DFT results

formula & case & method & remark & log10 of the first-order rate constant for reaction of the adsorbed species, in s⁻¹, at 250 °C \\
\hline
amorphous SiO2 surface with an OH density of 4.1 nm⁻² & reaction Ru(C6H6)(chd) → Ru(C6H6)* + chd (Ru(C6H6)(chd) = (benzene)(1,3-cyclohexadiene)ruthenium) at a full inhibitor layer of acetic acid (bound by AcOH + OH* → C2H3O2* + H2O; 3.4 per nm²), less one molecule per cell,, in-plane cell area 1.45 nm², pressure of the gas 10 Pa & transition-state theory on HSE06-D3(BJ)//r2SCAN+rVV10 & not checked against measurements; from a constrained structure, not a true saddle; one patch of a glass that a learned potential made; the constraint may raise the top; the slab has a lower form; the true top may be higher; with estimated vibrations & -17.4 \\
a-Si3N4 with an areal density of 4.3 per nm² for NH2 and 4.3 per nm² for NH & reaction ZrCp(NMe2)3 → ZrC11H23N3* (in which the surface's N-Si bond parts; ZrCp(NMe2)3 = (cyclopentadienyl)tris(dimethylamido)zirconium), in-plane cell area 1.16 nm², pressure of the gas 10 Pa & transition-state theory on rev-vdW-DF2//r2SCAN+rVV10 & this method missed its lab check on sticking probabilities; its edge-sharing tetrahedra may be unusually reactive; one patch of a glass that a learned potential made; the slab has a lower form; with estimated vibrations & -4.5 \\
amorphous Al2O3 surface with an OH density of 7.2 nm⁻² & reaction OH* + APTES → C9H22NO3Si* + H2O (APTES = (3-aminopropyl)triethoxysilane), in-plane cell area 1.11 nm², pressure of the gas 10 Pa & transition-state theory on rev-vdW-DF2//r2SCAN+rVV10 & this method missed its lab check on sticking probabilities; a lower path may exist; crowded by its periodic images; one patch of a glass that a learned potential made; the slab has a lower form; with estimated vibrations & -2.1 \\
amorphous HfO2 surface with an OH density of 6.7 nm⁻² & reaction O-H* + HfCp2Me2 → O-Hf(C5H5)Me2* + CpH (HfCp2Me2 = bis(cyclopentadienyl)dimethylhafnium) at a full inhibitor layer of trimethoxy(propyl)silane (bound by Si(nPr)(OMe)3 + H* → SiC5H13O2* + CH4O; 2.5 per nm²), in-plane cell area 1.19 nm², pressure of the gas 10 Pa & transition-state theory on HSE06-D3(BJ)//r2SCAN+rVV10 & not checked against measurements; from a constrained structure, not a true saddle; one patch of a glass that a learned potential made; other bonds change too; with estimated vibrations & -26.4 \\